| Formula | Space group | Theory | Remark | D(E) averaged from about 0.2 eV below to about 0.2 eV above EF [states/eV per atom] | Mean carrier speed at the Fermi energy [10⁵ m/s] | Electron spin polarization in an energy window around EF [%] | Maximum atom-resolved spin moment [μB] | Relative energy E_rel (reference: Cmmm structure) [meV atom⁻¹] |
|---|---|---|---|---|---|---|---|---|
| FeRu | R-3m | DFT-PBEsol | not the ground state | 1.337 | 3.787 | -4.04 | 1.559 | -133.5 |